{"compound": "low-cristobalite SiO2(101) (single-silanol coverage: 4.9 nm⁻²)", "system": "band of the rock of CH3 bonded to Si (mixed with the antisymmetric Si-C stretch of CH3 bonded to Si; the 3rd highest in wavenumber of 3 such; 2 modes per cell) at the reacting site before the step O-SiMe3* + Si2Cl6 → O-Si(SiCl3)Cl2* + SiMe3Cl (earlier: SiMe3(NMe2) binds at O-H and loses NMe2 as HNMe2; SiCl3 = trichlorosilyl), 1.6 nm² cell", "method": "r²SCAN+rVV10", "remark": "not checked against measurements; less sure, as it couples to atoms that were held", "surface-normal component of the infrared intensity per cell [km/mol]": 0.1}
{"compound": "amorphous ternary oxide containing gallium and zinc in a mole ratio of 1 to 1", "system": "O atom (neighbours Ga at 1.83 Å (which has 4 O), Ga at 1.90 Å (4 O), Zn at 1.98 Å (4 O); 3.75 Å from the defect) at an O vacancy (charge 0; the missing O was bonded to 2 Ga and 2 Zn; nearest metals Ga at 1.2 Å, Ga at 1.6 Å, Zn at 2.4 Å, Zn at 2.4 Å and Zn at 3.4 Å)", "method": "r²SCAN ΔSCF", "remark": "not checked against measurements; a learned potential made the glass", "O 1s chemical shift in binding energy, referenced to the average of all O sites in the defect-free film [eV]": -0.28}
{"compound": "[WF2(OH)4]²⁻ dissolved in water", "system": "octahedral, triplet", "method": "B3LYP-D4/C-PCM with no outer waters", "shortest bonded W–F distance [Å]": 2.041, "largest tungsten–fluorine bond distance [Å]": 2.080, "length of the shortest W–OH bond [Å]": 1.996, "longest W–O(hydroxo) distance [Å]": 2.080}
{"compound": "the reaction Ir(EtCp)(chd)* → Ir(chd)* + (EtCp)* on Ir(211) precovered with 7.7 NH per nm²", "system": "1.82 nm² cell, chd: 1,3-cyclohexadiene", "method": "r²SCAN+rVV10//rev-vdW-DF2", "remark": "the same calculation in rev-vdW-DF2 missed its lab check on clean surfaces' barriers; an adsorbate's ring lies on the surface, and has nearly left its metal", "activation barrier relative to the adsorbed reactant [eV]": 0.41}
{"compound": "HfS2", "space_group": "P-3m1", "system": "1T polytype, in tension along [0001], other stresses relaxed", "method": "r²SCAN+rVV10", "bond distance r_Hf–S (bond with the largest elongation, ε_tensile = 10%) [Å]": 2.542, "bond distance r_Hf–S (bond with the largest elongation, ε_tensile = 12.5%) [Å]": 2.542, "bond distance r_Hf–S (bond with the largest elongation, ε_tensile = 15%) [Å]": 2.542}
{"compound": "rhenium", "space_group": "P6_3/mmc, No. 194", "system": "gold diffusing by the vacancy mechanism, on Re's site, paired with a vacancy of Re", "method": "optB86b-vdW on r²SCAN geometries", "remark": "the same calculation in r2SCAN missed its lab check on differences between solutes", "activation energy for diffusion including vacancy formation, thermal equilibrium vacancies [eV]": 4.92, "Ea for diffusion at constant cv [eV]": 1.59}
{"compound": "α-Ga2O3 (R-3c) with a 6.25% Hf fraction on the Ga sublattice (2.6×10²¹ cm⁻³)", "system": "periodic array of neutral dopants, at the undoped r2SCAN lattice, no spin-orbit coupling", "method": "LAK on r²SCAN geometries", "remark": "the same calculation in HSE06 missed its lab check", "theoretical carrier-induced bandgap shift at matched electron density (undoped host, uniform neutralising background) [eV]": -0.030, "Drude effective mass of the pure host with as many conduction electrons on a homogeneous positive background [m_e]": 0.532, "bare plasma frequency ωp of the dopant-free host with equally many electrons in jellium [eV]": 2.59}
{"compound": "reaction Al(N(CH3)2)2(Cp)* → Al(N(CH3)2)2* + (Cp)* on Al/Cu-terminated θ-CuAl2(101)", "method": "harmonic transition-state theory on r²SCAN+rVV10//rev-vdW-DF2", "remark": "the same calculation in rev-vdW-DF2 missed its lab check on barriers; the saddle has no imaginary mode on a rigid slab", "300 °C reverse rate constant per site at unit coverages, log10(k/s⁻¹)": 9.1, "log10 of the reactive uptake coefficient per gas-surface collision at T = 300 °C": 0.0}
{"compound": "amorphous GeO2", "system": "reaction Ge-O + NH3 → Ge-NH2 + H-O of one molecule with one Ge-O bond, at one 1.76 Å bond picked for a low product, with the attacked Ge bonded to 4 O, and the leaving O to 2 Ge at an angle of 142° to the bond, at the transition state", "method": "r²SCAN+rVV10", "remark": "a learned potential made the glass", "imaginary wavenumber ν̃‡ with the spectator glass atoms fixed [1/cm]": 87, "Ge–O distance for the scissile bond (attacked to departing atom) [Å]": 2.47, "d(Ge–N) between the attacked atom and the N from the molecule [Å]": 1.92, "distance between the N of the molecule and the transferred H [Å]": 1.08, "d(O_leaving–H_transferred) [Å]": 1.53}
{"compound": "interstitial C near SiO2 on the (0001)/(000-1) faces of 4H-SiC, model 3", "system": "0.6 Å into the amorphous SiO2 from interface 2, the C face, (000-1), of 4H-SiC against SiO2, bonded to 1 C + 1 O at charge +2, bonded to 1 C + 1 H + 1 O + 1 Si at charge -2", "method": "HISS", "remark": "one site in one model; includes a wider rearrangement of the stack; the defect moves or rebonds away from this site; the same calculation in HSE06 missed its lab check", "defect level (0/-2) above EV of 4H-SiC [eV]": 3.65}
{"compound": "an extra Mo atom in amorphous Hf2Si2O5N2", "system": "charge +2, mean over cells", "method": "r²SCAN+rVV10 on r²SCAN geometries", "remark": "not checked against measurements; a learned potential made the glass", "energy barrier to migrate 10 Å from the most stable site [eV]": 3.44}
{"compound": "OH-terminated anatase TiO2(001) (4.7 terminal OH nm⁻²)", "system": "O atom (bonded to C, and to Ti of the surface) of intact adsorbed butanal, coverage 0.78 per nm²", "method": "r²SCAN ΔSCF on r²SCAN+rVV10 geometries", "remark": "the real surface's full reconstruction is left out; at best metastable, as a reacted form is lower; a bond of the surface opens", "binding energy Eb of the oxygen 1s level with respect to the vacuum level of the surface without adsorbates (calibrated to one measured line) [eV]": 536.98, "O 1s binding energy shift relative to the substrate peak [eV]": 1.33, "initial-state O 1s chemical shift referenced to the substrate signal [eV]": 0.35, "O 1s final-state shift vs. the substrate line [eV]": 0.98}